Computed values

S₂V, nanosheet / DFT-LDA (remark: doubtful) / average DOS within approximately ±0.2 eV of the Fermi level 0.754 states/eV per atom / largest on-site spin moment 0.000 Bohr magnetons
CaLaNi₂O₅ (space group P4/mmm, No. 123) / DFT (r2SCAN) / calculated gap between occupied and unoccupied bands at the sampled k-points (may overestimate the band gap, reported as 0 below 0.1 eV) 0.00 eV
N₄NbTa₃ (space group C2/c, No. 15) / PET-OMat-S (machine-learned potential) / transverse wave speed cT in a polycrystalline solid 3.660 km s⁻¹ / Debye temperature from elastic constants 549.2 K
sulvanite-type Cu₃S₄Ta, in the unit cell of Cu₃TaSe₄ / HSEsol / calculated band gap 2.98 eV; vs experimental value: unstrained Cu3S4Ta (sulvanite, P-43m): band gap = 2.75 eV